First-principles data

Calculations on ordered Cd₀.₂₅Hg₀.₇₅Te in R3m with vdW-DF2 yield a bulk modulus of 27 GPa.